* monoclinic gallium oxide, Cl dopant on an O site, on the 4i site with 3 Ga neighbours at a mean 1.91 Å: DFT-HSE06 distance from the Cl atom to its nearest neighbour, Ga (charge +1) 2.30 Å, displacement of the Cl atom from the lattice site (charge +1) 0.39 Å